RPBE gives Ta self-diffusion along the Σ11 (332)[1-10] symmetric tilt grain boundary in bcc Ta (remark: the same calculation in r2SCAN missed its lab check) a Ta vacancy migration energy along [1-10] of 1.02 eV, a Ta vacancy migration energy along [11-3] of 0.46 eV, a migration energy of the Ta self-interstitial atom (SIA) in the [1-10] direction of 0.63 eV and a migration energy of the Ta self-interstitial atom (SIA) in the [11-3] direction of 0.71 eV.